{"formula": "orthorhombic BaLa₂Te₄", "sg": "Cmcm", "case": "As_{Te} (next to 2 Ba and 2 La), 1 in 16", "xc": "r2SCAN+D3(BJ)-ATM", "remark": "doubtful: it includes the strain energy of another functional's geometry", "ΔE_sub [eV]": 2.1}